Calculated properties

RPA+ on r2SCAN's orbitals predicts that Co_i migration in β-Ga2O3 (3+ charge state) (remark: r2SCAN's barrier changed by -0.31 eV from the smaller supercell to the larger, so it may not be converged in the cell's size; At the highest saddle the closed shell isn't the lowest electronic state; If the spin changes on the way, to 4 unpaired electrons, the barrier in r2SCAN in the smaller cell could be as low as 1.05 eV; In r2SCAN, in the smaller cell, this record's own spin lies at only 0.96 eV at the highest saddle of the path with 4 unpaired electrons; If the spin changes on the way, to 2 unpaired electrons, the barrier in r2SCAN could be as low as 0.83 eV; If the spin changes on the way, to 2 unpaired electrons, the barrier in HSE06 could be as low as 0.78 eV; In r2SCAN, in the smaller cell, this record's own spin lies at only 0.80 eV at the highest saddle of the path with 2 unpaired electrons; this method missed its lab check) has a migration barrier (along [0 1 0]) of 1.74 eV.

r²SCAN predicts that Sn_i migration in monoclinic ZrO2 in #14 (4+ charge state) has a migration barrier (along [1 0 1]) of 2.27 eV and a upper bound on the migration barrier (in all three dimensions) of 2.44 eV.

HSE06 on a learned potential's paths gives Sr_i migration in tetragonal Bi2 O1 Sr4 in #139 (ion charge: 2, path: the easiest) a migration barrier of 0.64 eV.

r²SCAN predicts that Pd_i migration in zircon-type ZrSiO4 in #141 (neutral charge state) has a migration barrier (along [0 0 1]) of 0.06 eV and a upper bound on the migration barrier (in all three dimensions) of 2.34 eV.

HSE predicts that migration of the In_Al–V_Al pair in Al1 As1 (3- charge state) has a migration barrier (in all three dimensions) of 1.94 eV and a top of the highest hop in which the guest moves of 1.57 eV.

HSE06 on a learned potential's paths predicts that In_i migration in luzonite-type In0.25Ga0.75P (ion charge: 3, path: the easiest) has a migration barrier of 0.92 eV.

r²SCAN gives migration of the Na_Zn–V_Zn pair in O1 Zn1 (3- charge state) (remark: The guest and the vacancy have formal charges of one sign, so they may repel, and be kept together only by the definition; this method missed its lab check) a migration barrier (within the (0 0 1) plane) of 1.18 eV.

r²SCAN predicts that Fe_i migration in zinc-blende BN (2+ charge state) (remark: At the highest saddle the closed shell isn't the lowest electronic state; this method missed its lab check) has a migration barrier (in all three dimensions) of 3.58 eV.

CCSD(T) embedded in RPA+ gives Zn migration by the interstitial mechanism in C (diamond-cubic, charge +2) a migration barrier (in all three dimensions) of 0.91 eV.

r²SCAN predicts that S migration by the interstitial mechanism in GaAs (zinc-blende, charge 0) has a migration barrier (in all three dimensions) of 0.79 eV.

r²SCAN predicts that Zr migration by the vacancy mechanism in NiSi2 in Fm-3m (fluorite-type, on Ni's site, paired with a vacancy of Ni) (remark: In r2SCAN the search met a form with two or more host atoms on other elements' sites, 2.4 eV under the path's top; The r2SCAN search in 96 sites also met a path whose top is at only about 3.2 eV) has a migration barrier (at least along [0 1 1]) of 3.59 eV.

HSE gives N migration by the interstitial mechanism in La2O3 in P-3m1 (hexagonal, charge -3) a migration barrier (within the (0 0 1) plane) of 1.00 eV.

RPA+ on r2SCAN's orbitals gives migration of the Hf_Ti–V_Ti pair in rutile TiO2 (4- charge state) (remark: this method missed its lab check) a migration barrier (along [0 0 1]) of 2.46 eV.

HSE gives As_i migration in Ga1 P1 (1- charge state) a migration barrier (in all three dimensions) of 1.08 eV.

r²SCAN predicts that Sb_i migration in In1 P1 (1+ charge state) has a migration barrier (in all three dimensions) of 1.04 eV.

RPA+ on r2SCAN's orbitals predicts that Cl_i migration in bulk 2H-MoS2 (1+ charge state) (remark: In this method r2SCAN's two structures are level within 0.03 eV, so they probably aren't its own minimum and saddle, and its own barrier may be higher; this method missed its lab check) has a migration barrier (within the (0 0 1) plane) of 0.00 eV.